DFT results

RPBE//rev-vdW-DF2 run on MoF6 adsorbed on Mo(110) precovered with 5.3 H per nm², 1.12 nm² cell (remark: the same calculation in rev-vdW-DF2 missed its lab check on clean surfaces) finished: energy of adsorption (negative = exothermic) = -1.57 eV, adsorption energy difference from the bare surface (positive if weaker) = -0.11 eV
B3LYP-D4/C-PCM with no outer waters run on [MoO4]2− in water, T-4 geometry, singlet spin state finished: zero-point energy (ZPE) = 28.4 kJ mol⁻¹, harmonic symmetric stretching wavenumber ν_s(Mo–ligand) = 895 cm⁻¹, coordination number of the Mo center = 4
PBEsol + Boltzmann transport run on thin melt-quenched TaN liner on bcc Mo(100), overlayer of 44 atoms/nm², configurational average (n = 2), 159 Å² surface supercell (remark: the same calculation in r2SCAN missed its lab check; a learned potential made the layer; the bare face reconstructs in this cell) finished: surface diffuseness 1 − p (0 = fully specular) = 0.702, (ρ_film − ρ_0)·t/2 for a thick film with two identical surfaces = 8.60 μΩ cm nm
rev-vdW-DF2 on r²SCAN+rVV10 geometries run on one Ti atom on free-standing nanoporous graphene with a H-terminated one-ring pore (6 C atoms removed, 6 rim atoms each bonded to one H) (remark: not checked against measurements) finished: energy barrier for passing through the monolayer from the landing site = 1.02 eV
TASK run on O-deficient site (V_O) with added N close to the a-Al2O3/a-InGaZnO4 interface, depth in a-InGaZnO4 = 6.4 Å, relative to interface 1 (remark: one site in one model; the glass itself may hold the carrier; the passivant doesn't stay bonded at the defect; includes a wider rearrangement of the stack; the same calculation in HSE06 missed its lab check) finished: (+4/+3) charge transition level above the a-InGaZnO4 VBM = 0.06 eV
transition-state theory on optB88-vdW//r²SCAN+rVV10 run on clean W(110), reaction AlMe2(OiPr) → AlMe(OiPr)* + Me* (AlMe2(OiPr) = isopropoxodimethylaluminium) at a full inhibitor layer of acetylacetone (enol) (bound by Hacac → C5H7O2* + ½ H2; 2.7 per nm²), surface cell area 1.48 nm², p = 10 Pa (remark: not checked against measurements; from a constrained structure, not a true saddle; with estimated vibrations) finished: lg(k/s⁻¹) for the reaction starting from the adsorbed state, 250 °C = -0.3
harmonic transition-state theory on RPBE//rev-vdW-DF2 run on CHCHCHCHCH* → CHCHCHCHC* + H* on Rh(111) finished: lg(k_fwd/s⁻¹) at 200 °C = 10.2, lg(k_fwd/s⁻¹) at 300 °C = 10.7, lg(k_fwd/s⁻¹) at 400 °C = 11.1, log10 of the reverse rate constant in s⁻¹ at 300 °C, per site at unit coverages = 8.0
ωB97M-V/SMD//B3LYP-D4 run on Si–Si bond scission by HF2⁻ in water for the silicon model cluster SiH2(OH)–SiF3, 3 additional explicit H₂O, etchant at 1 mol L⁻¹, associative reaction path (remark: this method missed its lab check; in ωB97M-V/SMD it lies below a neighboring minimum, so is no barrier from that side) finished: Gibbs free energy change at 25 °C from the separated reactants to transition state 4 (H-transfer step) = -18.3 kJ mol⁻¹
DFT-PBEsol run on Ir_2 on clean AlN(10-10), not reacted with the substrate (remark: the same calculation in r2SCAN+rVV10 missed its lab check) finished: energy of the heaped or upright form less the flat-lying form = 1.69 eV
DFT (LDA) run on monoclinic (P21/c) HfO2 with N on 3.12% of the anion sites and F on 3.12% of the anion sites, σ = 0, Hf32O60N2F2 supercell (remark: not checked against measurements) finished: average high-frequency dielectric constant ε_∞ = 5.01
PBE0-D3(BJ) run on gas-phase reaction GeMe2(OH)2 → GeMe2(OH) + OH (remark: not checked against measurements) finished: bond dissociation enthalpy at 298 K = 435.0 kJ mol⁻¹, entropy change of the reaction at 298 K and 1 bar = 164 J/(mol K)
r²SCAN+rVV10 run on bare (-111) surface of monoclinic ZrO2, Mo atom (bonded to 2 O and 2 Cl, and to 2 O of the surface) of intact adsorbed MoO2Cl2, surface coverage 0.75 nm⁻² (remark: at best metastable, as a reacted form is lower) finished: d_min(Mo–O) = 1.67 Å, maximum bond distance r_max(Mo–O) = 1.77 Å, d_min(Mo–Cl) = 2.48 Å, maximum bond distance r_max(Mo–Cl) = 2.54 Å, smallest r(Mo–O) to a substrate atom = 1.86 Å, maximum Mo–O bond distance to the substrate = 2.41 Å